{"formula": "InGaS3", "sg": "R3c", "case": "(11-20) surface, 12.7 Å film", "xc": "DFT-LDA", "CBM depth below vacuum [eV]": 5.32}
{"formula": "ordered Mg0.5Zn0.5O", "case": "thin film exposing the (010) face, about 11 Å thick ({10-10} on the underlying hexagonal axes), with Sn for the outermost Mg", "xc": "HSE06@PBE", "CBM depth below vacuum [eV]": 3.15}